Calculated properties

WC run on trigonal Ga₃Pd₂ (P3̄m1), on the lattice of Pd2Al3 finished: calculated band-gap energy = 0.0 eV
PBEsol run on CaBi2O6 (P-31m), -0.5% biaxial strain in the (0001) plane finished: calculated direct band gap = 1.448 eV
HSE06+D3(BJ) run on Mo3S2SeTe3 (Cm), at 2 GPa finished: calculated band-gap energy = 1.0 eV
HSEsol run on trigonal CaF₆InV (P312), -0.75% uniaxial strain along [0001] finished: largest local spin magnetic moment μ_spin = 1.645 Bohr magnetons, strain energy E_s = 0.065 meV atom⁻¹, applied uniaxial stress (σ > 0 for tension) = -0.149 GPa
PBEsol run on CsAuBr6 (R-3) (remark: doubtful) finished: mean clamped-ion dielectric constant = 9.044, long-wavelength refractive index n_∞ averaged over polarisation directions = 3.007
PBEsol run on vanadium aluminium carbide MAX phase (P6₃/mmc) finished: lowest zone-center optical phonon frequency (negative if imaginary) = 110.4 1/cm
HSE06 run on trigonal Ce₂N₂Se (P3̄m1), -1% biaxial strain in the (0001) plane (remark: without LO-TO splitting) finished: highest-frequency Γ mode without LO–TO splitting = 490 1/cm
HSE06 run on ZrCuSiAs-type CeCuOSe (P4/nmm), on the lattice of CeCuOTe finished: net spin moment = 0.2 μB per atom
SCAN run on MoRuGe (P-6m2) finished: calculated band-gap energy = 0.0 eV
PBEsol run on monoclinic Ag₂In₂SeTe₅Zr₂ (Pm) finished: VRH shear modulus G = 18.27 GPa, Hill Young's modulus E_H = 45.99 GPa, frequency of the highest optical mode at Γ in the computed cell = 209.0 1/cm, E_mix (ref. AgInZrTe₃ and AgInZrSe₃, both P21/m) = 4.798 meV atom⁻¹, polycrystalline Poisson's ratio ν (Hill average) = 0.258, speed of sound (longitudinal, polycrystalline) = 2.872 km s⁻¹
PBEsol run on monoclinic Cl₂MnZn (C2/m) finished: calculated band-gap energy = 0.0 eV
r2SCAN run on orthorhombic CdMg₇O₈ (Pmmm) finished: atomic volume = 10 Å3/atom
MACE-MPA-0 (machine-learned potential) run on triclinic GaInO₈Sb₂ (P1̄) finished: VRH shear modulus G = 83.46 GPa, Hill Young's modulus E_H = 214.4 GPa, frequency of the highest optical mode at Γ in the computed cell = 749.7 1/cm, polycrystalline Poisson's ratio ν (Hill average) = 0.285, speed of sound (longitudinal, polycrystalline) = 6.558 km s⁻¹, transverse acoustic velocity v_T in polycrystalline form = 3.599 km s⁻¹
PET-OMat-S (machine-learned potential) run on rhombohedral ClCsHRb (R3m) finished: VRH shear modulus G = 6.15 GPa, Hill Young's modulus E_H = 15.49 GPa, elastic stiffness coefficient c11 = 17.15 GPa, elastic stiffness coefficient c12 = 6.25 GPa, elastic stiffness coefficient c13 = 7.96 GPa, elastic stiffness coefficient c33 = 18.54 GPa
r2SCAN run on FeSi (Pm-3m) finished: ΔE_f = -0.3 eV/atom [measured: FeSi (cubic, P213): formation enthalpy -80.4 kJ/mol, or -0.417 eV/atom]
HISS run on tetragonal CdN₂Si (I4̄2d) finished: atomic volume = 12 Å3/atom
PBEsol run on Ag2CdSnS4 (I-42m) finished: frequency of the highest optical mode at Γ in the computed cell = 328.4 1/cm
r2SCAN run on tetragonal AgAlGeO₄ (I4̄) finished: atomic volume = 14 Å3/atom
LDA run on orthorhombic IrRhW₂ (Cmmm) finished: atomic volume = 14 Å3/atom
vdW-DF3-opt2 run on sylvanite (AgAuTe₄) finished: ΔE_f = 0.0 eV/atom
rVV10 run on Bi2OS2 (P4/nmm), +3% biaxial strain in the (001) plane finished: lowest zone-center optical phonon frequency (negative if imaginary) = -72.70 1/cm
r2SCAN+D3(BJ) run on rhombohedral C₂Ti₂V (R3̄m) finished: ΔE_f = -0.8 eV/atom
PET-OMat-S (machine-learned potential) run on trigonal BiLaMnO₆ (P312) (remark: not the ground state) finished: atomic volume = 14 Å3/atom
r2SCAN run on monoclinic K₂PbSTe (P2₁/m) finished: ε(0) = 9
HSE06 run on hexagonal CuP₂Sc₆ (P6̄2m) finished: elastic stiffness coefficient c13 = 58.87 GPa, elastic stiffness coefficient c33 = 120.2 GPa, elastic stiffness coefficient c44 = 63.65 GPa, largest local spin magnetic moment μ_spin = 0.653 Bohr magnetons, polycrystalline Poisson's ratio ν (Hill average) = 0.244, speed of sound (longitudinal, polycrystalline) = 6.499 km s⁻¹
rVV10 run on monoclinic P₃S₂SbSe₄ (Cm) (remark: doubtful: the cell and its end members may not have kept one structure) finished: E_mix (ref. P₂SSe₂ and Sb₂SSe₂, both C2/m) = 11.94 meV atom⁻¹
OFR2 run on triclinic Mg₂O₃S₃ScW (P1) finished: ΔE_f = -1.9 eV/atom
optB88-vdW run on Ba2SnOS3 (Immm) finished: calculated band-gap energy = 0.3 eV
PBEsol run on Ni3AgN (Pm-3m), +1.5% biaxial strain in the (001) plane finished: lowest zone-center optical phonon frequency (negative if imaginary) = 144.5 1/cm
PBEsol run on BaCaNi (P21/m), +2% uniaxial strain along [100] (remark: without LO-TO splitting) finished: highest-frequency Γ mode without LO–TO splitting = 179 1/cm
MS2 run on cubic LiPbRhZr (F4̄3m) (remark: doubtful) finished: hole effective mass (harmonic mean over directions) = 0.904 m_e
HSE06 run on Ga3AlPAs3 (Amm2) finished: atomic volume = 22 Å3/atom